DFT results

Task: estimate the DFT-r2SCAN result for rhombohedral YMg2Rh4Sn in R-3m.
Answer: occupation n_4d per Y atom 2.2, normalized first moment of the occupied Y 4d projected density of states about EF -2.67 eV, occupation n_4d per Rh atom 8.6, normalized first moment of the occupied Rh 4d projected density of states about EF -2.25 eV, occupation n_5s per Sn atom 1.3 and normalized first moment of the occupied Sn 5s projected density of states about EF -8.42 eV

Task: estimate the r2SCAN+U+rVV10 result for rhombohedral CuMn3O8 in R-3m.
Answer: occupation n_3d per Cu atom 8.9, normalized first moment of the occupied Cu 3d projected density of states about EF -4.96 eV, occupation n_3d per Mn atom 4.8, normalized first moment of the occupied Mn 3d projected density of states about EF -3.85 eV, occupation n_2p per O atom 4.8 and normalized first moment of the occupied O 2p projected density of states about EF -2.91 eV

Q: What does r2SCAN+U give for cubic K2AgCuF6 in Fm-3m?
A: The occupation n_2p per F atom is 5.7 and the occupied F 2p band centre relative to the VBM is -3.69 eV.

Q: What does r2SCAN+rVV10 give for K2AgCl4 in P4/mmm?
A: The occupation n_3p per K atom is 6.0, the occupied K 3p band centre relative to the VBM is -12.20 eV, the occupation n_4d per Ag atom is 9.5, the occupied Ag 4d band centre relative to the VBM is -3.75 eV, the occupation n_3p per Cl atom is 5.6 and the occupied Cl 3p band centre relative to the VBM is -2.17 eV.

Task: estimate the DFT-r2SCAN result for orthorhombic Hf3Ga2Al2 in Immm.
Answer: occupation n_5d per Hf atom 3.2, normalized first moment of the occupied Hf 5d projected density of states about EF -2.13 eV, occupation n_4s per Ga atom 0.9, normalized first moment of the occupied Ga 4s projected density of states about EF -7.83 eV, occupation n_4p per Ga atom 2.3 and normalized first moment of the occupied Ga 4p projected density of states about EF -3.91 eV

Task: estimate the r2SCAN+rVV10 result for rhombohedral Y8Bi3SbTe4 in R-3m.
Answer: occupation n_4d per Y atom 2.1, occupation n_6s per Bi atom 1.6, normalized first moment of the occupied Bi 6s projected density of states about EF -11.57 eV, occupation n_6p per Bi atom 3.9, normalized first moment of the occupied Bi 6p projected density of states about EF -2.97 eV and occupation n_5s per Sb atom 1.5

Task: estimate the DFT-r2SCAN result for orthorhombic La2Rh4In3 in Cmce.
Answer: occupation n_5s per In atom 1.1, normalized first moment of the occupied In 5s projected density of states about EF -6.13 eV, occupation n_5p per In atom 2.0 and normalized first moment of the occupied In 5p projected density of states about EF -2.83 eV

Q: What does DFT-r2SCAN give for rhombohedral Li4Pt3O8 in R-3m?
A: The occupation n_5d per Pt atom is 7.7, the occupied Pt 5d band centre relative to the VBM is -3.97 eV, the occupation n_2p per O atom is 5.0 and the occupied O 2p band centre relative to the VBM is -3.90 eV.

Q: What does DFT-r2SCAN give for rhombohedral YMg2Pd4In in R-3m?
A: The occupation n_4d per Y atom is 2.1, the normalized first moment of the occupied Y 4d projected density of states about EF is -2.83 eV, the occupation n_4d per Pd atom is 9.5, the normalized first moment of the occupied Pd 4d projected density of states about EF is -3.25 eV, the occupation n_5s per In atom is 1.2 and the normalized first moment of the occupied In 5s projected density of states about EF is -6.42 eV.

Task: estimate the r2SCAN+rVV10 result for monoclinic NbP2NCl12 in C2/c.
Answer: occupation n_4d per Nb atom 3.0, occupied Nb 4d band centre relative to the VBM -2.71 eV, occupation n_3p per P atom 1.5, occupied P 3p band centre relative to the VBM -6.30 eV, occupation n_2p per N atom 4.4 and occupied N 2p band centre relative to the VBM -3.72 eV

Task: estimate the DFT-r2SCAN result for orthorhombic MgRh2Pt in Imma.
Answer: occupation n_4d per Rh atom 8.4, normalized first moment of the occupied Rh 4d projected density of states about EF -2.54 eV, occupation n_5d per Pt atom 9.0 and normalized first moment of the occupied Pt 5d projected density of states about EF -3.64 eV

Task: estimate the DFT-r2SCAN result for LuBi2O4Cl in P4/mmm.
Answer: occupation n_6p per Bi atom 1.4, occupied Bi 6p band centre relative to the VBM -3.55 eV, occupation n_2p per O atom 5.0, occupied O 2p band centre relative to the VBM -2.54 eV, occupation n_3p per Cl atom 5.6 and occupied Cl 3p band centre relative to the VBM -2.19 eV

Task: estimate the DFT-r2SCAN result for orthorhombic SrAg2AuIn in Imm2.
Answer: occupation n_4d per Ag atom 9.8, normalized first moment of the occupied Ag 4d projected density of states about EF -4.93 eV, occupation n_5d per Au atom 9.8, normalized first moment of the occupied Au 5d projected density of states about EF -4.64 eV, occupation n_5s per In atom 1.6 and normalized first moment of the occupied In 5s projected density of states about EF -5.37 eV

Task: estimate the DFT-r2SCAN result for orthorhombic NbCrCo in Amm2.
Answer: occupation n_4d per Nb atom 4.3, normalized first moment of the occupied Nb 4d projected density of states about EF -2.36 eV, occupation n_3d per Cr atom 5.2, normalized first moment of the occupied Cr 3d projected density of states about EF -2.05 eV, occupation n_3d per Co atom 7.7 and normalized first moment of the occupied Co 3d projected density of states about EF -2.59 eV

Q: What does r2SCAN+rVV10 give for tetragonal SnBiSb2 in P4/mmm?
A: The occupation n_5s per Sn atom is 1.6, the normalized first moment of the occupied Sn 5s projected density of states about EF is -6.90 eV, the occupation n_5p per Sn atom is 2.3, the normalized first moment of the occupied Sn 5p projected density of states about EF is -3.34 eV, the occupation n_6s per Bi atom is 1.9 and the normalized first moment of the occupied Bi 6s projected density of states about EF is -11.06 eV.

Task: estimate the r2SCAN+rVV10 result for trigonal RbSrLaBr6 in P-31c.
Answer: occupation n_4p per Rb atom 6.0, occupied Rb 4p band centre relative to the VBM -8.68 eV, occupation n_5d per La atom 1.6, occupation n_4f per La atom 0.2, occupied La 4f band centre relative to the VBM -0.49 eV and occupation n_4p per Br atom 5.6

Q: What does r2SCAN+rVV10 give for monoclinic Rb2MgU2Se6 in C2/m?
A: The occupation n_4p per Rb atom is 6.0, the normalized first moment of the occupied Rb 4p projected density of states about EF is -11.71 eV, the occupation n_6d per U atom is 2.4, the occupation n_5f per U atom is 2.9, the normalized first moment of the occupied U 5f projected density of states about EF is -1.07 eV and the occupation n_4p per Se atom is 4.7.

Q: What does r2SCAN+U give for monoclinic K2CuP4O12 in Cc?
A: The occupation n_2p per O atom is 5.0 and the occupied O 2p band centre relative to the VBM is -2.86 eV.

Task: estimate the DFT-r2SCAN result for orthorhombic LaIrPtIn5 in Imm2.
Answer: occupation n_5d per La atom 1.9, normalized first moment of the occupied La 5d projected density of states about EF -2.36 eV, occupation n_4f per La atom 0.2, normalized first moment of the occupied La 4f projected density of states about EF -1.43 eV, occupation n_5d per Ir atom 8.2 and normalized first moment of the occupied Ir 5d projected density of states about EF -2.45 eV

Q: What does DFT-r2SCAN give for tetragonal HfZr3Zn4 in P4/mmm?
A: The occupation n_5d per Hf atom is 3.6, the normalized first moment of the occupied Hf 5d projected density of states about EF is -1.98 eV, the occupation n_4d per Zr atom is 3.5, the normalized first moment of the occupied Zr 4d projected density of states about EF is -1.72 eV, the occupation n_3d per Zn atom is 9.9 and the normalized first moment of the occupied Zn 3d projected density of states about EF is -7.33 eV.

Q: What does DFT-r2SCAN give for YPd6Ge4 in P-6m2?
A: The occupation n_4p per Ge atom is 2.8 and the normalized first moment of the occupied Ge 4p projected density of states about EF is -4.05 eV.

Q: What does DFT-r2SCAN give for Ba2PO3N in Pnma?
A: The occupation n_5p per Ba atom is 5.9, the occupied Ba 5p band centre relative to the VBM is -11.74 eV, the occupation n_3p per P atom is 1.1, the occupied P 3p band centre relative to the VBM is -5.28 eV, the occupation n_2p per O atom is 5.1 and the occupied O 2p band centre relative to the VBM is -3.64 eV.

Task: estimate the r2SCAN+rVV10 result for monoclinic C10H14N8NiO2 in C2/m.
Answer: occupation n_3d per Ni atom 8.2, occupied Ni 3d band centre relative to the VBM -1.47 eV, occupation n_2p per C atom 2.5, occupied C 2p band centre relative to the VBM -5.50 eV, occupation n_2p per O atom 4.7 and occupied O 2p band centre relative to the VBM -3.95 eV

Q: What does DFT-r2SCAN give for trigonal Sc2AlF9 in P-3m1?
A: The occupation n_3d per Sc atom is 1.0, the occupied Sc 3d band centre relative to the VBM is -2.25 eV, the occupation n_3p per Al atom is 0.5, the occupied Al 3p band centre relative to the VBM is -3.09 eV, the occupation n_2p per F atom is 5.6 and the occupied F 2p band centre relative to the VBM is -1.54 eV.